crystal, space group, functional, result
La2MnNiGe4, Amm2, r2SCAN meta-GGA, resistivity times mean free path along worst axis 44.4 ×10⁻¹⁶ Ω m²
YMg3Pd, P21/m, r2SCAN meta-GGA, resistivity times mean free path along worst axis 22.0 ×10⁻¹⁶ Ω m²
La8IrAg2, C2/m, r2SCAN meta-GGA, resistivity times mean free path along worst axis 32.4 ×10⁻¹⁶ Ω m²; spin polarisation of current 3 %
MoRu3, P63/mmc, r2SCAN meta-GGA, resistivity times mean free path along worst axis 9.13 ×10⁻¹⁶ Ω m²
Zr2PdGa3, Cm, r2SCAN meta-GGA, resistivity times mean free path along worst axis 22.6 ×10⁻¹⁶ Ω m²
Hf6ZrNb, Amm2, r2SCAN meta-GGA, resistivity times mean free path along worst axis 26.1 ×10⁻¹⁶ Ω m²
Ca4ScTa3N8, R-3m, r2SCAN meta-GGA, resistivity times mean free path along worst axis 21.3 ×10⁻¹⁶ Ω m²
Pd3CuAg, P-1, r2SCAN meta-GGA, resistivity times mean free path along worst axis 16.5 ×10⁻¹⁶ Ω m²